First-principles data

formula & symmetry & case & theory & result \\
\hline
FeRh$_2$Al$_3$(110) & #123 & film thickness 8.3 Å & HISS & density of states within about 0.2 eV of the Fermi energy 0.220 states/eV per atom; spin polarization near the Fermi level -20.77 %; largest on-site spin moment 2.735 Bohr magnetons \\
Ca2ZnN2 & I4/mmm & (100) surface, 5.3 Å film & r2SCAN & WF 3.56 eV \\